MgGeSb2O8 (C2/m) was studied in HSE06 hybrid DFT, where its mean Sb–neighbor distance (4 nearest neighbors) equals 1.879 Å. Within r2SCAN meta-GGA, GaAl₃Sb₃As (No. 25) is found to have a mean Sb–neighbor distance (4 nearest neighbors) of 2.658 Å. Be₂Si₂BiSb₃ (No. 5) was studied in r2SCAN meta-GGA, where its mean Sb–neighbor distance (4 nearest neighbors) equals 2.523 Å and its mean Bi–neighbor distance (4 nearest neighbors) equals 2.599 Å.